Relaxed structures from a DFT study of interstitial Li at the Ga core of the perfect 60° dislocation in GaP (F-43m)

They can include metastable forms and reference structures, such as a clean host or a free molecule. Learned potentials proposed many of the starting structures, and made any amorphous part.

The defect in the dipole's cell (Ga288LiP288, charge -2, net moment 1 μB), relaxed in r2SCAN:
577
Lattice="18.2202 -18.9769 -0.8794 21.7806 18.9769 0.4988 0 0 15.4207" pbc="T T T"
P 23.798 -0.42 -0.196
Ga 25.951 0.421 -0.214
P 22.11 -3.569 0.009
Ga 17.615 -2.769 -0.009
Ga 24.327 -2.753 0.019
P 20.059 -6.726 0.146
Ga 22.276 -5.933 0.128
P 15.466 -3.609 0.07
P 19.855 -16.206 0.179
Ga 15.49 -15.428 0.23
Ga 22.142 -15.409 0.184
P 22.298 -13.036 0.214
Ga 17.855 -12.255 0.238
Ga 24.571 -12.271 0.234
P 17.898 -9.893 0.242
P 24.621 -9.874 0.214
Ga 20.113 -9.091 0.202
P 26.881 -6.636 0.193
Ga 15.629 -5.958 0.202
P 29.177 -3.265 0.174
P 15.644 -13.067 0.294
Ga 26.876 -9.057 0.255
Ga 29.135 -5.719 0.254
P 10.662 -0.664 0.265
Ga 13.517 -9.13 0.355
P 13.465 -6.799 0.358
Ga 11.185 -2.934 0.382
Ga 31.67 -2.599 0.42
P 11.323 -9.906 0.479
Ga 9.104 -6.14 0.586
P 38.909 -0.418 0.601
P 32.343 -0.312 0.554
Ga 34.601 0.398 0.598
P 6.882 -6.792 0.693
P 9.096 -3.849 0.704
Ga 4.987 -2.747 0.837
P 35.06 2.743 0.786
Ga 33.103 6.755 0.917
P 5.532 -0.428 1.028
Ga 7.876 0.299 1.041
Ga 1.183 0.424 0.992
Ga 30.871 3.787 0.969
P 30.885 6.093 1.024
P 8.492 2.634 1.106
Ga 28.664 9.866 1.129
Ga 10.912 3.325 1.235
P 10.88 5.781 1.215
P 13.131 9.093 1.233
P 26.454 9.131 1.245
Ga 29.05 0.844 1.306
P 28.683 3.133 1.286
P 24.334 5.939 1.34
Ga 13.125 6.668 1.287
Ga 26.496 6.801 1.256
P 19.873 9.077 1.336
Ga 15.389 9.882 1.299
Ga 22.09 9.883 1.318
P 22.148 12.246 1.333
P 15.453 12.272 1.29
Ga 17.724 13.039 1.338
Ga 24.361 13.074 1.298
P 15.62 2.729 1.423
Ga 24.485 3.581 1.415
P 17.693 5.913 1.371
Ga 19.912 6.709 1.374
P 17.925 15.406 1.383
P 24.539 15.429 1.367
Ga 20.209 16.216 1.401
P 13.861 -0.512 1.502
P 22.32 2.751 1.494
Ga 17.838 3.541 1.459
Ga 16.009 0.369 1.604
P 20.519 -0.421 1.705
Ga 22.693 0.4 1.71
P 27.115 -0.308 1.769
P 18.752 -3.574 1.94
Ga 20.941 -2.769 1.909
P 25.57 -3.501 1.984
Ga 14.344 -2.813 1.978
Ga 27.819 -2.588 2.019
P 16.542 -16.233 2.143
Ga 18.783 -15.407 2.115
Ga 21.188 -12.244 2.142
P 21.239 -9.873 2.132
Ga 23.479 -9.083 2.131
P 16.739 -6.747 2.13
P 23.444 -6.704 2.071
Ga 18.928 -5.934 2.066
Ga 25.68 -5.877 2.096
P 18.949 -13.042 2.158
Ga 14.578 -12.257 2.235
P 27.996 -9.908 2.2
Ga 16.798 -9.101 2.175
P 30.265 -6.604 2.208
P 14.605 -9.913 2.268
Ga 12.367 -6.039 2.302
Ga 32.559 -5.877 2.331
P 12.254 -3.718 2.289
Ga 10.219 -9.17 2.43
P 32.724 -3.499 2.365
Ga 35.068 -2.752 2.436
Ga 31.194 0.649 2.436
P 10.198 -6.862 2.487
P 35.613 -0.423 2.527
Ga 37.882 0.398 2.543
Ga 5.844 -5.97 2.643
P 5.935 -3.631 2.74
Ga 8.147 -2.972 2.671
Ga 34.051 3.61 2.728
P 31.862 2.902 2.848
P 34.158 5.948 2.82
P 2.223 -0.395 2.913
P 8.768 -0.705 2.994
Ga 4.51 0.414 2.951
P 5.015 2.755 2.989
Ga 7.365 3.479 3.027
P 7.465 5.878 3.049
Ga 29.787 6.816 2.984
P 29.768 9.132 3.035
Ga 9.75 6.637 3.121
Ga 12.007 9.942 3.14
P 12.171 2.614 3.201
P 14.301 5.891 3.239
P 27.585 6.087 3.191
P 16.519 9.079 3.237
P 23.183 9.089 3.239
Ga 25.371 9.925 3.176
P 25.409 12.264 3.211
Ga 12.62 0.242 3.32
Ga 14.408 3.499 3.309
Ga 27.657 3.765 3.255
P 21.034 5.92 3.309
Ga 16.543 6.697 3.283
Ga 23.23 6.729 3.266
Ga 18.761 9.867 3.261
P 18.827 12.237 3.263
Ga 21.068 13.042 3.267
P 21.27 15.405 3.318
Ga 23.515 16.243 3.309
P 19 2.748 3.412
P 25.567 2.807 3.372
Ga 21.193 3.557 3.4
P 17.184 -0.428 3.579
Ga 19.358 0.392 3.588
P 23.855 -0.397 3.681
Ga 26.012 0.482 3.651
Ga 17.613 -2.769 3.846
P 15.464 -3.61 3.925
P 22.119 -3.559 3.865
Ga 24.337 -2.739 3.871
P 19.859 -16.205 4.034
Ga 22.144 -15.409 4.039
P 20.063 -6.721 4.001
P 26.878 -6.638 4.046
Ga 22.281 -5.926 3.983
P 29.162 -3.277 4.018
Ga 15.487 -15.428 4.081
P 15.643 -13.066 4.148
P 22.299 -13.036 4.069
Ga 17.856 -12.254 4.092
Ga 24.571 -12.271 4.089
P 17.9 -9.891 4.097
P 24.621 -9.875 4.069
Ga 20.116 -9.088 4.057
Ga 26.875 -9.058 4.108
Ga 15.628 -5.959 4.057
Ga 29.131 -5.728 4.102
P 10.664 -0.662 4.121
Ga 13.515 -9.133 4.21
P 13.464 -6.802 4.213
Ga 11.186 -2.932 4.238
P 11.32 -9.913 4.334
Ga 31.624 -2.616 4.274
Ga 9.105 -6.135 4.441
P 32.22 -0.297 4.352
Ga 34.542 0.413 4.434
P 6.883 -6.784 4.548
P 38.929 -0.424 4.455
P 9.097 -3.846 4.559
P 35.048 2.75 4.634
Ga 4.988 -2.749 4.692
Ga 1.195 0.424 4.846
Ga 30.877 3.764 4.815
Ga 33.1 6.744 4.771
P 5.531 -0.429 4.882
Ga 7.876 0.298 4.895
P 30.88 6.074 4.883
P 8.491 2.634 4.96
Ga 28.663 9.877 4.983
Ga 10.911 3.324 5.09
P 10.879 5.781 5.07
Ga 13.125 6.667 5.142
Ga 26.474 6.85 5.1
P 13.131 9.092 5.088
P 26.445 9.167 5.097
P 15.456 12.266 5.143
P 28.742 2.962 5.156
P 17.693 5.913 5.226
P 24.328 5.951 5.198
Ga 19.914 6.709 5.23
P 19.874 9.077 5.191
Ga 15.39 9.878 5.154
Ga 22.092 9.882 5.172
P 22.148 12.246 5.187
Ga 17.727 13.034 5.192
Ga 24.363 13.069 5.156
P 17.933 15.399 5.235
P 24.539 15.426 5.223
P 15.621 2.729 5.279
P 22.308 2.756 5.35
Ga 17.839 3.542 5.314
Ga 24.468 3.593 5.284
Ga 20.215 16.212 5.255
P 13.861 -0.511 5.359
Ga 16.01 0.37 5.461
P 20.512 -0.421 5.554
P 27.177 -0.327 5.629
Ga 22.682 0.405 5.55
P 18.753 -3.573 5.795
P 25.573 -3.503 5.84
Ga 14.345 -2.812 5.834
Ga 20.942 -2.767 5.763
P 23.445 -6.703 5.926
Ga 18.93 -5.933 5.921
Ga 27.833 -2.627 5.886
P 16.541 -16.232 5.994
Ga 18.784 -15.406 5.968
P 18.949 -13.041 6.013
Ga 21.189 -12.243 5.996
P 21.239 -9.872 5.987
Ga 16.801 -9.098 6.03
Ga 23.48 -9.083 5.986
P 16.74 -6.745 5.985
Ga 25.682 -5.881 5.95
Ga 14.587 -12.25 6.091
P 14.608 -9.908 6.123
P 27.997 -9.907 6.055
P 30.265 -6.602 6.06
P 12.255 -3.717 6.144
Ga 12.369 -6.038 6.157
Ga 32.561 -5.88 6.18
P 32.731 -3.499 6.201
Ga 29.073 0.843 6.16
Ga 10.222 -9.167 6.284
P 10.2 -6.859 6.342
Ga 35.077 -2.75 6.282
P 35.609 -0.418 6.345
Ga 37.884 0.399 6.376
Ga 31.477 0.651 6.386
Ga 5.844 -5.971 6.501
Ga 8.146 -2.973 6.527
P 5.934 -3.631 6.596
Ga 34.089 3.627 6.593
P 31.895 2.946 6.716
P 34.168 5.961 6.679
P 8.766 -0.705 6.85
P 2.229 -0.395 6.768
Ga 4.514 0.414 6.807
P 5.016 2.755 6.844
Ga 29.789 6.828 6.831
Ga 7.366 3.48 6.882
P 7.466 5.878 6.904
P 29.769 9.142 6.887
Ga 27.653 3.828 7.034
P 27.576 6.129 7.01
Ga 9.75 6.637 6.976
Ga 12.008 9.941 6.995
Ga 25.373 9.921 7.046
P 12.17 2.613 7.056
P 14.301 5.89 7.093
Ga 16.542 6.695 7.138
Ga 23.229 6.736 7.125
P 16.52 9.076 7.092
P 23.181 9.094 7.098
Ga 18.761 9.866 7.116
P 18.829 12.235 7.119
P 25.409 12.262 7.073
Ga 21.069 13.041 7.122
Ga 12.617 0.241 7.175
P 25.585 2.801 7.212
Ga 14.407 3.498 7.164
P 21.035 5.921 7.168
P 21.272 15.404 7.174
Ga 23.516 16.244 7.163
P 18.999 2.749 7.27
Ga 21.191 3.558 7.26
P 17.189 -0.425 7.436
Ga 19.366 0.394 7.446
P 23.819 -0.411 7.521
Ga 25.963 0.45 7.491
P 22.117 -3.563 7.72
Ga 17.616 -2.767 7.701
Ga 24.336 -2.747 7.727
Ga 22.281 -5.928 7.838
P 15.466 -3.608 7.78
P 19.858 -16.205 7.888
Ga 15.502 -15.423 7.94
Ga 22.144 -15.408 7.893
P 22.299 -13.035 7.924
Ga 17.859 -12.252 7.949
Ga 24.572 -12.27 7.944
P 24.622 -9.873 7.924
Ga 20.116 -9.087 7.912
P 20.062 -6.722 7.856
P 26.882 -6.636 7.901
Ga 15.63 -5.956 7.913
P 29.18 -3.272 7.88
P 15.647 -13.063 8.005
P 17.901 -9.89 7.953
Ga 26.877 -9.058 7.964
Ga 29.139 -5.73 7.961
P 10.662 -0.664 7.976
Ga 13.519 -9.127 8.066
P 13.466 -6.797 8.069
Ga 11.185 -2.934 8.093
Ga 31.667 -2.635 8.127
P 11.324 -9.902 8.19
Ga 9.104 -6.139 8.297
P 38.923 -0.42 8.3
P 32.394 -0.345 8.265
Ga 34.653 0.406 8.307
P 6.882 -6.79 8.405
P 9.096 -3.848 8.415
Ga 4.987 -2.747 8.548
P 35.07 2.752 8.497
Ga 33.109 6.76 8.628
P 5.531 -0.427 8.739
Ga 1.193 0.424 8.697
Ga 30.881 3.811 8.681
P 30.886 6.111 8.736
Ga 7.876 0.299 8.752
P 8.491 2.634 8.816
Ga 28.664 9.869 8.842
Ga 29.156 0.828 8.901
Ga 10.911 3.324 8.945
P 10.879 5.781 8.925
P 13.131 9.091 8.943
P 28.702 3.106 8.962
Ga 13.125 6.666 8.997
Ga 26.494 6.807 8.974
P 19.872 9.078 9.047
P 26.453 9.136 8.96
Ga 15.391 9.877 9.008
Ga 22.089 9.884 9.03
P 22.147 12.247 9.044
P 15.456 12.265 8.995
Ga 17.727 13.035 9.045
Ga 24.36 13.076 9.011
P 15.618 2.729 9.133
Ga 24.482 3.592 9.126
P 17.691 5.913 9.082
P 24.331 5.947 9.052
Ga 19.91 6.71 9.086
P 17.932 15.402 9.086
P 24.538 15.431 9.079
Ga 20.216 16.215 9.108
P 13.858 -0.513 9.212
P 22.321 2.754 9.205
Ga 17.836 3.542 9.17
Ga 16.006 0.369 9.315
P 20.523 -0.419 9.415
Ga 22.697 0.405 9.418
P 27.189 -0.295 9.465
Ga 20.944 -2.768 9.62
P 18.755 -3.573 9.65
P 25.578 -3.496 9.695
Ga 14.343 -2.814 9.689
Ga 27.833 -2.608 9.732
Ga 18.789 -15.404 9.825
P 21.242 -9.87 9.842
Ga 23.482 -9.08 9.842
P 16.74 -6.746 9.84
P 23.448 -6.7 9.781
Ga 18.93 -5.933 9.776
Ga 25.687 -5.877 9.806
P 16.55 -16.231 9.854
P 18.952 -13.04 9.869
Ga 14.581 -12.255 9.947
Ga 21.191 -12.242 9.852
P 27.996 -9.908 9.91
Ga 16.799 -9.1 9.886
P 30.267 -6.607 9.917
P 14.606 -9.912 9.979
Ga 12.367 -6.04 10.013
Ga 32.564 -5.89 10.037
P 12.254 -3.719 9.999
Ga 10.219 -9.172 10.142
P 32.739 -3.516 10.065
Ga 35.085 -2.758 10.141
Ga 31.33 0.654 10.114
P 10.198 -6.863 10.198
P 35.658 -0.432 10.225
Ga 37.914 0.398 10.244
Ga 5.843 -5.97 10.355
Ga 8.146 -2.972 10.382
Ga 34.066 3.615 10.443
P 5.934 -3.63 10.451
P 34.16 5.951 10.533
P 2.222 -0.394 10.624
P 31.87 2.919 10.556
P 8.766 -0.705 10.705
Ga 4.51 0.414 10.662
P 5.015 2.755 10.699
Ga 7.365 3.479 10.737
Ga 29.79 6.816 10.702
P 29.767 9.131 10.748
P 7.465 5.878 10.759
Ga 9.75 6.636 10.831
P 12.17 2.614 10.912
P 14.301 5.891 10.95
P 27.597 6.061 10.89
P 16.518 9.078 10.948
Ga 12.008 9.938 10.85
Ga 25.37 9.926 10.891
P 25.408 12.265 10.923
Ga 12.618 0.241 11.031
Ga 14.407 3.499 11.02
Ga 27.681 3.733 10.979
P 21.033 5.921 11.02
Ga 16.542 6.697 10.994
Ga 23.228 6.731 10.98
P 23.181 9.09 10.951
Ga 18.76 9.867 10.972
P 18.827 12.237 10.975
Ga 21.067 13.043 10.978
P 21.27 15.407 11.03
Ga 23.515 16.245 11.02
P 18.999 2.749 11.122
P 25.571 2.81 11.077
Ga 21.192 3.558 11.112
P 17.183 -0.428 11.288
Ga 19.357 0.392 11.296
P 23.867 -0.407 11.383
Ga 26.009 0.488 11.356
P 15.464 -3.612 11.635
P 22.121 -3.559 11.575
Ga 17.613 -2.77 11.556
Ga 24.344 -2.75 11.588
P 19.86 -16.205 11.746
Ga 22.145 -15.408 11.75
P 20.064 -6.721 11.711
Ga 22.282 -5.927 11.693
P 29.174 -3.274 11.732
Li 29.023 0.567 11.666
Ga 15.491 -15.427 11.792
P 22.3 -13.035 11.78
Ga 17.857 -12.253 11.803
Ga 24.572 -12.271 11.8
P 17.901 -9.89 11.808
P 24.622 -9.874 11.779
Ga 20.116 -9.087 11.767
Ga 26.877 -9.058 11.819
P 26.88 -6.637 11.758
Ga 15.627 -5.961 11.767
Ga 29.137 -5.732 11.814
P 10.662 -0.663 11.832
P 15.645 -13.065 11.859
Ga 13.511 -9.137 11.921
P 13.462 -6.805 11.924
Ga 11.185 -2.933 11.948
P 11.316 -9.921 12.045
Ga 31.656 -2.632 11.975
P 32.314 -0.329 12.022
Ga 34.602 0.408 12.13
Ga 9.104 -6.137 12.152
P 38.933 -0.422 12.17
P 6.881 -6.787 12.259
P 9.096 -3.847 12.27
P 35.054 2.75 12.347
Ga 4.986 -2.748 12.404
Ga 30.856 3.737 12.547
Ga 33.093 6.734 12.486
P 5.528 -0.428 12.594
Ga 7.874 0.299 12.607
Ga 1.197 0.425 12.56
P 30.875 6.053 12.594
P 8.49 2.634 12.671
Ga 28.662 9.874 12.696
Ga 10.91 3.324 12.8
P 10.879 5.781 12.78
Ga 26.483 6.83 12.806
P 13.131 9.092 12.8
P 26.448 9.151 12.802
P 28.742 2.866 12.878
P 17.693 5.914 12.937
P 24.33 5.944 12.906
Ga 13.124 6.667 12.854
Ga 19.913 6.709 12.942
P 19.873 9.078 12.903
Ga 15.39 9.878 12.866
Ga 22.091 9.883 12.884
P 22.147 12.247 12.899
P 15.456 12.265 12.856
Ga 17.727 13.034 12.904
Ga 24.361 13.07 12.868
P 17.934 15.399 12.949
P 24.537 15.427 12.935
P 15.621 2.729 12.989
Ga 17.839 3.542 13.025
Ga 24.471 3.586 13.001
Ga 20.216 16.214 12.966
P 13.861 -0.512 13.069
P 22.31 2.752 13.057
Ga 16.01 0.369 13.171
P 20.513 -0.423 13.257
Ga 22.684 0.402 13.258
P 27.203 -0.337 13.351
P 18.752 -3.574 13.504
Ga 14.344 -2.813 13.544
Ga 20.941 -2.77 13.473
P 23.442 -6.708 13.637
Ga 18.928 -5.934 13.631
P 25.569 -3.513 13.556
Ga 27.829 -2.637 13.602
P 16.54 -16.233 13.707
Ga 18.781 -15.407 13.679
P 18.948 -13.042 13.724
Ga 21.188 -12.245 13.707
P 21.238 -9.874 13.697
Ga 16.799 -9.1 13.74
Ga 23.479 -9.086 13.697
P 16.739 -6.747 13.695
Ga 25.679 -5.887 13.664
Ga 14.582 -12.255 13.802
P 14.606 -9.912 13.834
P 27.996 -9.906 13.766
P 30.265 -6.599 13.775
Ga 12.367 -6.04 13.867
Ga 32.56 -5.876 13.892
P 12.255 -3.719 13.854
P 32.732 -3.497 13.921
Ga 10.219 -9.172 13.994
Ga 35.075 -2.748 13.994
Ga 31.447 0.587 13.995
P 10.198 -6.863 14.052
P 35.608 -0.418 14.069
Ga 37.88 0.398 14.093
Ga 5.843 -5.972 14.211
Ga 8.145 -2.973 14.237
Ga 29.092 0.74 14.249
P 5.934 -3.632 14.307
Ga 34.066 3.614 14.306
P 31.885 2.897 14.424
P 34.164 5.95 14.39
P 2.224 -0.394 14.484
Ga 4.51 0.414 14.52
Ga 29.785 6.815 14.544
P 8.766 -0.706 14.56
P 5.015 2.755 14.555
Ga 7.365 3.48 14.593
P 7.466 5.878 14.615
P 29.768 9.131 14.596
P 27.577 6.101 14.713
Ga 9.75 6.638 14.687
Ga 12.007 9.944 14.706
P 12.171 2.613 14.767
Ga 27.656 3.79 14.75
P 14.301 5.89 14.804
Ga 16.542 6.696 14.849
Ga 23.232 6.731 14.835
P 16.519 9.078 14.805
P 23.182 9.09 14.807
Ga 18.76 9.867 14.827
Ga 25.376 9.913 14.751
P 18.826 12.237 14.832
P 25.41 12.256 14.781
Ga 21.067 13.043 14.834
Ga 12.618 0.241 14.886
P 25.581 2.778 14.92
Ga 14.407 3.498 14.875
P 21.037 5.919 14.876
P 21.269 15.406 14.888
Ga 23.513 16.245 14.875
P 19.001 2.748 14.979
Ga 21.193 3.555 14.971
P 17.191 -0.426 15.145
Ga 19.369 0.392 15.154
